DFT results

* (10-12)-oriented Ga2 Mg1 surface (#194), Ga termination above Ga and 2 Mg: r2SCAN outer atoms move out from slab middle (Ga) -0.45 Å
* (001)-oriented C3H12NNaO8P2 surface (#2), H termination above O (out of HO), H (out of HO), HO and 2 H: r2SCAN+rVV10 outer atoms move out from slab middle (H) -0.16 Å